* Cr2Ir3Zn (space group P4/mmm, #123): r2SCAN mean atomic volume 13.6 Å3/atom
* Mg3Pd2As2 (space group Pbcm, #57): HSE06 computed band gap 0.00 eV
* Cs2NaPuF6 (space group Fm-3m, #225): r2SCAN mean atomic volume 19.4 Å3/atom
* IrPSe (space group P2_13, #198): HSE06 computed band gap 2.26 eV
* NiPtAu (space group I4mm, #107): r2SCAN intensity reflection coefficient at 450 nm 64 %, intensity reflection coefficient at 550 nm 65 %, intensity reflection coefficient at 633 nm 68 %, intensity reflection coefficient at 650 nm 68 %
* NaLiFe2P2 (space group P4mm, #99): r2SCAN ΔEf -0.52 eV per atom
* Sc5AgIn4 (space group P4/mmm): r2SCAN plasma energy ħω_p 3.23 eV, rms electron group velocity at EF 3.76 ×10⁵ m/s, product of resistivity and mean free path 20.1 ×10⁻¹⁶ Ω m², minimum unscreened plasma frequency 2.79 eV, maximum plasma frequency 3.43 eV, resistivity × MFP along the best axis 19.0 ×10⁻¹⁶ Ω m²
* Rh2AuZn9 (space group P4/mmm, #123): r2SCAN Rh 4d partial density of states at the Fermi level per eV per Rh atom 0.46, Au 5d partial density of states at the Fermi level per eV per Au atom 0.044, Zn 3d partial density of states at the Fermi level per eV per Zn atom 0.007